DFT results

## ZnIn2SnO6 (R3), +1.2% uniaxial strain along [0001]
GGA-PBEsol results
computed electronic band gap: 1.2 eV

## WSi3O8 (Immm)
BLYP results
computed electronic band gap: 0.0 eV

## Al2In3Sb2As3 (R3m), +2% strain applied along the [1-100] axis
r²SCAN0+SOC results
computed electronic band gap: 0.8 eV

## ScAlN2 (R-3m), at 7.5 GPa
PBE0 results
computed electronic band gap: 2.6 eV

## strontium zinc fluoride (SrZn2F6) (C2/m), (001) biaxial strain, ε = +2.4%
DD-r²SCANH results
computed electronic band gap: 10.6 eV

## intermetallic CoNi3Al2 (P2/m)
PBEsol+DMFT results
computed electronic band gap: 0.0 eV

## sodium bismuth sulfide (Na3BiS4) (I-42m), cell parameters taken from Ag3BiS4
GW (G0W0@r²SCAN) results
computed electronic band gap: 3.3 eV

## SbBr3 (P-1)
GW (G0W0@HSE06) results
computed electronic band gap: 3.5 eV

## intermetallic LuZnGa3 (I4mm)
HSE06 results
computed electronic band gap: 0.0 eV

## Ba2Sb2O7 (Imma)
GGA-PBEsol results
computed electronic band gap: 1.2 eV

## In2S2Te (I41md)
HSE06 results
computed electronic band gap: 2.5 eV

## strontium palladium hydride (SrPdH4) (Immm)
HSE06 results
computed electronic band gap: 2.3 eV

## intermetallic SrAg5 (P6/mmm), (11-20) biaxial strain, ε = -1.5%
SCAN+rVV10 results
computed electronic band gap: 0.0 eV

## rocksalt BaO (Fm-3m)
HSE06 results
computed electronic band gap: 3.3 eV
experiment: band gap 4.2 eV (single crystal)

## Cd2Zn3SSe4 (R3m), -3% biaxial strain in the (11-20) plane
r²SCAN+rVV10 results
computed electronic band gap: 1.3 eV

## BiZn3ClI2 (Pm)
HSE06 results
computed electronic band gap: 0.8 eV

## intermetallic TiIn3 (I4/mmm)
HSE12s results
computed electronic band gap: 0.0 eV

## GeSi5C6 (P-4m2), on the lattice of SnSi5C6
LDA results
computed electronic band gap: 1.3 eV

## Ga2InBAs4 (Pmm2)
CAM-B3LYP results
computed electronic band gap: 3.5 eV

## calcium cadmium arsenide (CaCd2As2) (P-3m1)
GW (G0W0@r²SCAN) results
computed electronic band gap: 1.0 eV

## AlGeO3 (P-31m)
DD-PBE0+SOC results
computed electronic band gap: 6.2 eV

## magnesium cadmium sulfide (MgCd3S4) (R3m)
DD-RSH-CAM results
computed electronic band gap: 3.2 eV

## C54 TiSi2, +2.4% [100] uniaxial strain, lateral dimensions fixed
HSE06 results
computed electronic band gap: 0.0 eV
experiment: unstrained TiSi2 (face-centred orthorhombic, Fddd): band gap 0 eV (a metal, no gap)

## CSbO3 (R-3m)
LDA results
computed electronic band gap: 1.6 eV